Computed values

* ordered SnS₀.₂₅Se₀.₂₅Te₀.₅ (No. 12): LDA calculated density 6.474 g/cc, average nearest-neighbour interatomic distance 2.939 Å, lattice parameter along the a axis 13.98 Å, cell length b 4.255 Å, cell length c 7.365 Å, β (conventional cell) 100.1 °